Relaxed structures from a DFT study of the reaction RhCp(CO)2* + O* → Rh(cyclo[CCHCHCHCH])(CO)2* + OH* on Rh(211) precovered with 7.9 O per nm²

They can include metastable forms and reference structures, such as a clean host or a free molecule. Learned potentials proposed many of the starting structures, and made any amorphous part.

A slab (O14Rh120), relaxed in rev-vdW-DF2 with the first 60 atoms held:
134
Lattice="13.4753 0 0 -2.6951 13.2031 0 0 0 25" pbc="T T F"
Rh 6.738 0 6
Rh -0.27 1.32 6
Rh 6.199 2.641 6
Rh -0.808 3.961 6
Rh 5.66 5.281 6
Rh -1.347 6.601 6
Rh 5.121 7.922 6
Rh -1.887 9.242 6
Rh 4.582 10.562 6
Rh -2.426 11.883 6
Rh 2.156 0.44 6.778
Rh 8.624 1.76 6.778
Rh 1.617 3.081 6.778
Rh 8.085 4.401 6.778
Rh 1.078 5.721 6.778
Rh 7.546 7.042 6.778
Rh 0.539 8.362 6.778
Rh 7.007 9.682 6.778
Rh 0 11.002 6.778
Rh 6.468 12.323 6.778
Rh 11.05 0.88 7.556
Rh 4.043 2.2 7.556
Rh 10.511 3.521 7.556
Rh 3.504 4.841 7.556
Rh 9.972 6.161 7.556
Rh 2.965 7.482 7.556
Rh 9.433 8.802 7.556
Rh 2.426 10.122 7.556
Rh 8.894 11.443 7.556
Rh 1.887 12.763 7.556
Rh 0 0 8.334
Rh 6.468 1.32 8.334
Rh -0.539 2.641 8.334
Rh 5.929 3.961 8.334
Rh -1.078 5.281 8.334
Rh 5.39 6.601 8.334
Rh -1.617 7.922 8.334
Rh 4.851 9.242 8.334
Rh -2.156 10.562 8.334
Rh 4.312 11.883 8.334
Rh 8.894 0.44 9.112
Rh 1.887 1.76 9.112
Rh 8.355 3.081 9.112
Rh 1.347 4.401 9.112
Rh 7.816 5.721 9.112
Rh 0.808 7.042 9.112
Rh 7.277 8.362 9.112
Rh 0.27 9.682 9.112
Rh 6.738 11.002 9.112
Rh -0.269 12.323 9.112
Rh 4.312 0.88 9.89
Rh 10.78 2.2 9.89
Rh 3.773 3.521 9.89
Rh 10.241 4.841 9.89
Rh 3.234 6.161 9.89
Rh 9.702 7.482 9.89
Rh 2.695 8.802 9.89
Rh 9.163 10.122 9.89
Rh 2.156 11.443 9.89
Rh 8.624 12.763 9.89
Rh 12.657 3.949 10.629
Rh 12.121 6.592 10.612
Rh 11.583 9.232 10.625
Rh 11.042 11.873 10.642
Rh 6.729 0.009 10.651
Rh 13.195 1.299 10.669
Rh 6.187 2.646 10.662
Rh 5.644 5.283 10.653
Rh 5.108 7.919 10.657
Rh 4.575 10.568 10.66
Rh 8.609 1.759 11.401
Rh 1.589 3.062 11.406
Rh 8.06 4.414 11.403
Rh 1.058 5.72 11.384
Rh 7.529 7.042 11.425
Rh 0.528 8.358 11.395
Rh 6.985 9.675 11.405
Rh 0 11.005 11.383
Rh 6.456 12.329 11.406
Rh 2.124 0.419 11.466
Rh 11.018 0.887 12.169
Rh 4.024 2.197 12.155
Rh 10.473 3.531 12.184
Rh 3.485 4.847 12.187
Rh 9.956 6.176 12.174
Rh 2.957 7.497 12.195
Rh 9.424 8.801 12.187
Rh 2.414 10.122 12.215
Rh 8.868 11.441 12.205
Rh 1.877 12.755 12.191
Rh -2.134 10.477 12.946
Rh 12.932 2.639 13.004
Rh 5.838 3.961 13.032
Rh -1.067 5.253 12.973
Rh 5.344 6.592 13.03
Rh -1.588 7.858 12.964
Rh 4.795 9.236 13.008
Rh 4.234 11.91 13.007
Rh 6.355 1.331 13.052
Rh 10.772 13.173 13.067
Rh 1.306 4.437 13.668
Rh 0.77 7.013 13.679
Rh 1.793 1.76 13.751
Rh 8.399 3.154 13.844
Rh 0.325 9.553 13.757
Rh -0.297 12.278 13.845
Rh 8.889 0.52 13.934
Rh 6.781 11.077 13.879
Rh 7.369 8.452 13.982
Rh 7.91 5.795 14.064
Rh 4.236 0.91 14.538
Rh 10.876 2.365 14.48
Rh 3.673 3.578 14.477
Rh 10.415 4.855 14.484
Rh 3.155 6.056 14.533
Rh 9.934 7.58 14.523
O 6.921 4.197 14.644
Rh 2.711 8.748 14.634
O 5.859 9.521 14.626
O -1.058 10.589 14.612
Rh 2.189 11.428 14.644
O 5.294 12.118 14.635
Rh 8.621 12.928 14.63
O 7.408 1.634 14.657
O 6.375 6.868 14.663
Rh 9.369 10.394 14.657
O 10.317 12.127 14.897
O 2.856 2.103 15.418
O 8.725 8.829 15.492
O 0.859 12.527 15.49
O 10.155 0.92 15.569
O 9.318 5.992 15.569
O 3.148 10.261 15.716
O 3.24 7.338 15.838
